First-principles data

Q: What does r²SCANh give for MgAs$_3$P (Pc, no. 7) (remark: doubtful: it includes the strain energy of another functional's geometry)?
A: The energy of mixing from MgP4 and MgAs4 in the P21/c structure is 22.05 meV/atom.